Computed values

HfSiO4 (101) with a Ni (001) overlayer was studied in r2SCAN+rVV10 (remark: this method failed a lab check: a work of adhesion's change between two substrates), where its ideal work of separation equals 1.57 J/m², its work of adhesion (lesser of the work of separation and twice the metal surface energy) equals 1.57 J/m² and its contact angle equals 117 degrees.
Fm-3m BaF2(111) on Fm-3m NaCl(100) was studied in r2SCAN+rVV10, where its ideal work of separation equals 0.455 J/m², its closest atomic contact across the interface equals 2.27 Å and its interface dipole equals -0.528 eV.
Fm-3m BaO(100) on Fm-3m CaS(100) was studied in r2SCAN+rVV10, where its ideal work of separation equals 0.988 J/m², its closest atomic contact across the interface equals 2.62 Å and its interface dipole equals -2.21 eV.
rutile RuO2 (101)/tetragonal Ir3Si (101) was studied in r2SCAN+rVV10, where its ideal work of separation equals 2.72 J/m², its closest atomic contact across the interface equals 1.68 Å and its contact potential difference equals 0.132 eV.
Within r2SCAN+rVV10, tetragonal LaOCl (001)/kesterite Cu2ZnGeTe4 (001) is found to have an ideal work of separation of 0.436 J/m², a closest atomic contact across the interface of 2.43 Å and an interface dipole of -0.00870 eV.
Within r2SCAN+rVV10, Fm-3m LiBr(110) on I-42d CuAlS2(101), fit 3 is found to have an ideal work of separation of 0.526 J/m², a closest atomic contact across the interface of 2.36 Å and an interface dipole of -1.56 eV.
Within r2SCAN+rVV10, cubic Sr3SnO (100)/hexagonal NiSb (10-10) is found to have an ideal work of separation of 1.63 J/m², a closest atomic contact across the interface of 3.14 Å and a contact potential difference of -1.80 eV.
rhombohedral NaHoS2 (10-14)/orthorhombic Bi2TeO5 (100) was studied in r2SCAN+rVV10, where its ideal work of separation equals 0.683 J/m², its closest atomic contact across the interface equals 2.27 Å and its interface dipole equals 0.478 eV.